DFT results

When the elementary step CF₂O* + * → CF₂* + O* on Cu(111) is calculated with r2SCAN+rVV10//rev-vdW-DF2 (remark: not checked against measurements), the reaction energy (each species adsorbed separately) is 0.98 eV. We ran rev-vdW-DF2 on the CH₂CH adsorbate on the Al/Rh-terminated RhAl(110) facet and found that its shortest bond from adsorbate C to surface Rh is 2.09 Å, its shortest bond from adsorbate C to surface Al is 2.29 Å, its longest C-H bond length within the adsorbate is 1.12 Å and its C-C bond length within the adsorbate is 1.42 Å. When a vacancy of C next to a vacancy of C in 3C-SiC (F-43m) (3C polytype, charge +1, spin 1/2, about Cs symmetry, nucleus: Si with 3 C at 1.87 to 1.91 Å and 1 Si at 2.63 Å, with the most spin, mean of 2 alike) is calculated with DD-PBE0 on HSE06 geometries (remark: the isotropic part lacks core polarization), the isotropic ²⁹Si hyperfine coupling a is -210 MHz and the axial ²⁹Si hyperfine coupling b (A∥ = a + 2b) is -28.8 MHz. When a C atom (in a molecule with no bond to the surface; bonded to 3 H and C; one of 2 alike) of intact adsorbed 3-hexyne on amorphous SiO2 with 4.1 OH per nm² (coverage 0.69 per nm²) is calculated with HSE06 ΔSCF on r2SCAN+rVV10 geometries (remark: its lab check passed, but had no case like this; one small patch, and a learned potential made the glass; the surface is metastable, as it has a lower form), the core-level C 1s binding energy (from the vacuum level of the adsorbate-free surface, calibrated to one measured line) is 290.29 eV. We ran transition-state theory on optB88-vdW//r2SCAN+rVV10 (no better than guessing on published processes) on the initial uptake of dicarbonyl(cyclopentadienyl)(ethyl)ruthenium after the inhibitor aniline (100 Pa; a layer with a one-molecule gap in each cell wherever it stays) on uncovered Ru(0001) compared with a SiOCH surrogate, methylated amorphous SiO₂ carrying 2.8 Si-bound CH₃ and 1.4 OH per nm² (p_precursor = 10 Pa) (remark: r2SCAN+rVV10 missed its lab check on sticking probabilities; first steps on ideal surfaces, not a film's selectivity; one patch of a glass that a learned potential made; the slab may have a lower form; this approach missed its lab check on selectivity; uptake on Ru(0001) may be too high; uptake on SiOCH is rough) and found that its log10 of the uptake rate on Ru(0001) over that on SiOCH (150 °C) is 11.5, its log10 of the uptake rate on Ru(0001) over that on SiOCH (250 °C) is 9.4 and its log10 of the uptake rate on Ru(0001) over that on SiOCH (350 °C) is 8.1. When an O atom (in ClMoO2; bonded to Mo) of the adsorbed product of the step O-H* + MoO2Cl2 → O-MoO2Cl* + HCl on OH-terminated amorphous HfO₂ (6.7 OH nm⁻²) (surface coverage 0.84 nm⁻²) is calculated with PBEsol ΔSCF on r2SCAN+rVV10 geometries (remark: its lab check passed, but had no case like this; one small patch, and a learned potential made the glass; the product may have lower forms), the core-level O 1s binding energy (from the vacuum level of the adsorbate-free surface, calibrated to one measured line) is 535.39 eV and the core-level O 1s binding-energy shift (relative to the substrate's own line) is 0.87 eV. When silicon substituting for copper at the metastable Σ5 (310)[001] symmetric tilt GB in θ-CuAl₂ (one segregated atom for every 0.91 nm² of boundary) is calculated with RPBE (remark: not checked against measurements), the Rice-Wang change in the work of separation per solute atom (negative if embrittling) (solute at its most stable site on either fracture surface) is -0.62 eV. When an ordered monolayer of the thiol C8H18S (R-SH → RS* + ½ H2, R = octyl) on adsorbate-free Ag(111) surface is calculated with BEEF-vdW on rev-vdW-DF2 geometries (remark: this kind of calculation missed its lab check; without the metal adatoms that real thiolates bind), the packing density with the lowest energy per molecule (out of 3.97, 4.63 and 5.56) is 4.63 molecules/nm². We ran r2SCAN+rVV10 on a top Zn atom (originally bonded to 4 Cl) carrying 2 HCOO (the surface has 2 Cl fewer) on δ-ZnCl2(100) (1.82 nm² cell) and found that its Bader charge of the Zn atom is 1.29 e, its total Bader charge of the ligands is -1.37 e, its outward displacement of the Zn atom is 0.15 Å, its length of the Zn atom's shortest bond to the surface is 2.25 Å and its number of the Zn atom's remaining bonds to the surface is 2. We ran RPBE//rev-vdW-DF2 on NH₂/MoSi₂(10-11) (hexagonal phase, Si termination) (remark: the same calculation in rev-vdW-DF2 missed its lab check) and found that its formation energy (against NH3(g) and H2(g)) is -0.72 eV. When an O atom (bonded to 4 Zn at 1.89 to 2.14 Å) in amorphous 5:1:6 indium-gallium-zinc oxide (quenched sample no. 1, free of defects) is calculated with HSE06 on r2SCAN geometries (remark: such values missed their lab check; a learned potential made the glass), the quadrupole coupling C_Q of ¹⁷O is -2.83 MHz. We ran LAK with a full core hole on r2SCAN geometries on an O atom (of a hydroxyl; neighbours In at 2.17 Å (which has 5 O), In at 2.24 Å (6 O), In at 2.33 Å (6 O); H at 0.977 Å; 0.98 Å from the defect) at interstitial H (charge +1; as a hydroxyl; nearest metals In at 2.5 Å, In at 2.6 Å, In at 2.8 Å, Ga at 3.1 Å and In at 3.1 Å) in amorphous 4:1:1 indium-gallium-zinc oxide (remark: such values missed their lab check; a learned potential made the glass) and found that its shift of the onset of the O K-edge absorption (relative to the same atom without the defect) is 2.26 eV and its shift of the centroid of the O K-edge absorption (relative to the same atom without the defect) is 0.76 eV. When the Σ75 (7-51)[11-2] symmetric tilt grain boundary in CsCl-type NiAl is calculated with PBEsol (remark: not checked against measurements; the cut leaves faces that lie above the crystal's plain ones; may depend on the cell's size), the work of separation is 3.10 J/m². We ran HSE06 on r2SCAN geometries on an In atom (bonded to 6 O; 2.58 Å from the defect) at interstitial H (charge -1; as a hydroxyl; nearest metals Zn at 2.4 Å, In at 2.5 Å, Zn at 2.6 Å, In at 2.6 Å and Zn at 2.8 Å) in amorphous In-Zn oxide (In:Zn = 1:3) (remark: such values missed their lab check, which had only other elements; a learned potential made the glass; metals trap two of the electrons, and in HSE06 such forms are almost never as stable as charge +1; includes a lasting rearrangement of the glass) and found that its quadrupole coupling C_Q of ¹¹⁵In is 212 MHz. When a Si dangling bond (backed by three Si) near the interface of SiO2 on Si0.75Ge0.25(001) strained to Si (0.8 Å into the Si0.75Ge0.25 from interface 2, total charge 0, reaction: Si-H + H′2 → Si-H′ + HH′) is calculated with RPBE (remark: one path at one site in one model; the same calculation in HSE06 missed its lab check), the energy of the initial state relative to the neutral passivated site alone and H2 in the gas is 0.57 eV, the energy of the transition state relative to the neutral passivated site alone and H2 in the gas is 2.92 eV and the energy of the final state relative to the neutral passivated site alone and H2 in the gas is 0.57 eV. When the Hᵢ–O_{N} complex in sinoite (disilicon dinitride oxide) (spin-1/2 center with charge +1 and roughly C1 symmetry) is calculated with PBEsol on HSE06 geometries (remark: this charge is never the stable one), the net spin on all the H atoms is 0.82 electrons, the net spin on all the N atoms is 0.10 electrons, the net spin on all the O atoms is 0.07 electrons and the net spin on all the Si atoms is 0.01 electrons. When C replacing O in the TiN(001)/m-HfO₂(010)/TiN(001) stack with 7.5 additional O per square nanometre (at interface 1, 1.0 Å away from the last atomic plane of the electrode, bonded to 1×Hf and 1×Ti, 9.4×10¹³ cm⁻²) is calculated with PBEsol (remark: one site in one model; the defect moves or rebonds away from this site), the number of Bader electrons that the electrode gains from the defect is 1.11 and the Bader charge of the C atom is 0.26 e. We ran scalar-relativistic r2SCAN on a neutral Mg atom interacting with a neutral Al atom in vacuum (lowest state found, positive when the dipole vector (− to +) points toward Al) and found that its dipole moment (0.1 Å apart) is 0.91 D, its dipole moment (0.125 Å apart) is 0.82 D, its dipole moment (0.15 Å apart) is 0.71 D, its dipole moment (0.2 Å apart) is 0.53 D, its dipole moment (0.25 Å apart) is 0.44 D and its dipole moment (0.3 Å apart) is 0.41 D. We ran r2SCAN+rVV10 + SOC on interstitial Ti inside the layer in free-standing monolayer 2H-MoTe2 (remark: its spin or shape changed in this method; such values missed their lab check) and found that its transition level above valence band (+1/0) is -0.20 eV, its transition level below conduction band (+1/0) is 1.24 eV and its transition level relative to the vacuum level (+1/0) is -5.14 eV. When the reaction [C8H17O3P]H* + RuO4 → [C8H17O3P]ORuO2(OH)* at a full inhibitor layer of octylphosphonic acid (bound by OctPO3H2 + NH2* → PC8H18O3* + NH3; 4.3 per nm²), less one molecule per cell, on amorphous Si₃N₄ with 4.3×10¹⁴ cm⁻² NH₂ and 4.3×10¹⁴ cm⁻² NH (1.16 nm² of surface per supercell) is calculated with HSE06-D3(BJ)//r2SCAN+rVV10 (remark: not checked against measurements; its edge-sharing tetrahedra may be unusually reactive; one patch of a glass that a learned potential made; the reference layer relaxed to a lower form; the slab has a lower form), the reaction energy (from the separated reactants to the adsorbed products) is -2.01 eV. We ran PBE0-D3(BJ)/SMD//B3LYP-D4 with 12 explicit outer waters on the aqueous protolytic equilibrium [In(C₂H₃O₂)(H₂O)₅]²⁺ ⇄ [In(C₂H₃O₂)(OH)(H₂O)₄]⁺ + H⁺ (ligand, in any protonation state: acetate) (remark: the same calculation in ωB97M-V/SMD missed its lab check; the method's mean absolute error on like measurements is 2.2 log units) and found that its pKa at 25 °C is 0.4. When Ru self-diffusion along the Σ7 (21-30)[0001] symmetric tilt grain boundary in hcp Ru is calculated with PBEsol (remark: the same calculation in r2SCAN missed its lab check; may depend on the cell's width), the activation energy in the easiest direction minus the bulk's is -3.27 eV. When CHFBr → CHBr + F (gas phase) is calculated with ωB97M-V//ωB97X-D3(BJ) (remark: not checked against measurements; a ground state's spin is unsure), the bond dissociation energy at 0 K is 4.82 eV. When a C atom (bonded to H and 2 C, and to Mo of the surface) of intact adsorbed (benzene)(1,3-cyclohexadiene)ruthenium on Mo(110)-(2×1)-O (θ = 1/2, 3-fold hollow sites) (surface coverage 0.89 nm⁻²) is calculated with r2SCAN+rVV10 (remark: partly dissociated, with a bond stretched by over 18%; at best metastable, as a reacted form is lower), the bond length C-H is 1.09 Å, the shortest bond length C-C is 1.45 Å, the longest bond length C-C is 1.46 Å, the bond length C-Mo (to the surface) is 2.44 Å and the height above the adsorbate-free surface's top heavy atom is 1.2 Å.